Computed values

[r2SCAN meta-GGA] Au2AgZn4 (space group R-3m), (0001) surface, 6.9 Å film: density of electronic states g(E) within roughly 0.2 eV on either side of the Fermi level = 0.337 states/eV per atom
[HISS] HfVS2Se2 (space group C2/m), nanosheet, 2L: density of electronic states g(E) within roughly 0.2 eV on either side of the Fermi level = 0.232 states/eV per atom, spin polarisation of the electronic states near the Fermi level = 62.50 %, maximum local spin moment = 1.768 μB
[DFT (PBEsol)] Sc4Ga2O, thin film exposing the (100) face, approximately 8 Å thick, indexed in the ordered unit cell, with Al on the outermost Sc sites: density of electronic states g(E) within roughly 0.2 eV on either side of the Fermi level = 0.719 states/eV per atom
[DFT (PBEsol)] CaScPt2Al(100) slab (space group I-4m2), slab thickness = 6.2 Å: density of electronic states g(E) within roughly 0.2 eV on either side of the Fermi level = 0.544 states/eV per atom
[r2SCAN+SOC] IrPt8(110) slab (space group I4/mmm), slab thickness = 11.7 Å: density of electronic states g(E) within roughly 0.2 eV on either side of the Fermi level = 1.564 states/eV per atom
[r2SCAN meta-GGA] Mn2Rh3Ge, thin film exposing the (010) face, approximately 13 Å thick, indexed in the ordered unit cell, with Re on the outermost Mn sites: density of electronic states g(E) within roughly 0.2 eV on either side of the Fermi level = 0.493 states/eV per atom, spin polarisation of the electronic states near the Fermi level = 45.14 %, maximum local spin moment = 4.057 μB
[HSE06 hybrid DFT] PtAl3(010) slab (space group Pnma), slab thickness = 11.5 Å: density of electronic states g(E) within roughly 0.2 eV on either side of the Fermi level = 0.220 states/eV per atom
[BEEF-vdW] MnSbTe(001) slab (space group P2_1/c), slab thickness = 8.9 Å (remark: doubtful): density of electronic states g(E) within roughly 0.2 eV on either side of the Fermi level = 0.446 states/eV per atom, spin polarisation of the electronic states near the Fermi level = 8.70 %, maximum local spin moment = 3.243 μB
[HSE12s] NiCu5Al6(010) slab (space group Cmmm), slab thickness = 6.2 Å: density of electronic states g(E) within roughly 0.2 eV on either side of the Fermi level = 0.250 states/eV per atom
[r2SCAN meta-GGA] LaCoAl (space group P21/c), (001) surface, 10.1 Å film: density of electronic states g(E) within roughly 0.2 eV on either side of the Fermi level = 0.646 states/eV per atom
[r2SCAN+D3(BJ)] MgSc2O (space group R3m): density of electronic states g(E) within roughly 0.2 eV on either side of the Fermi level = 0.759 states/eV per atom, average vF = 2.814 10⁵ m/s
[r2SCAN+SOC] NbWMo4(100) slab (space group Cmm2), slab thickness = 4.7 Å: density of electronic states g(E) within roughly 0.2 eV on either side of the Fermi level = 0.997 states/eV per atom